Computed values

Ru (space group P63/mmc), cleavage through a sheet of interstitial H in the (0001) plane, 7.9 H per nm² or 1 per 2 primitive cells of the plane, neutral cell, cut between atomic planes 2.13 Å apart, with H on the relaxed surface after cleaving
functional: r²SCAN
QTAIM atomic charge q(H): -0.26 e
d_min(H-Ru): 1.87 Å
height of hydrogen relative to the outermost substrate atom: 1.05 Å

F-doped anatase TiO2 (I41/amd) with 3.12% of the O sites substituted (1.8×10²¹ cm⁻³), periodic neutral impurities, r2SCAN lattice of the undoped host, spin-orbit coupling neglected
functional: HSE06 on r2SCAN geometries
remark: not checked against measurements
shift of the valence band maximum on doping, referenced to the host atomic cores: -0.103 eV
valence-band-edge spectral weight after doping: 95 %
F-projected weight of the valence-band edge: 0.1 %
change in CBM energy due to doping, with the host atom cores as reference: -0.108 eV
Bloch spectral weight of the CB edge: 98 %
F contribution to the conduction band minimum: 0.0 %